the transition state of the gas-phase oxidative addition Ru(acac)2(CO) + HI → RuH(acac)2I(CO) (singlet path, step 2 of 2; acac: acetylacetonate) was studied in ωB97X-D3(BJ), where its I-H distance (bond that the reaction breaks) equals 3.04 Å, its I-H Mayer bond order (bond that the reaction breaks) equals 0.00, its Ru-I distance (bond that the reaction forms) equals 2.64 Å, its Ru-I Mayer bond order (bond that the reaction forms) equals 1.06, its Ru-H distance (bond that the reaction forms) equals 1.61 Å and its Ru-H Mayer bond order (bond that the reaction forms) equals 0.60.